| compound | space group | case | method | average volume per atom [Å³/atom] |
|---|---|---|---|---|
| Ba2TiSnSe6 | No. 225 | - | LDA | 26.5 |
| LiAgSc2Se3Te | No. 1 | - | vdW-DF-cx | 28.2 |
| RbKH2 | No. 160 | - | MS2 | 24.4 |
| AlGaTe2 | No. 8 | - | r2SCAN+D3(BJ) | 31.0 |
| Mg2Cd3S5 | No. 166 | under biaxial strain of +2% in the (10-10) plane | PBEsol | 19.3 |
| InAsO4 | Cmmm | - | HSE06 | 10.9 |
| SnSi3 | No. 166 | - | GFN1-xTB (tight binding) | 24.1 |
| NiZnTe | No. 216 | - | r2SCAN+rVV10 | 17.4 |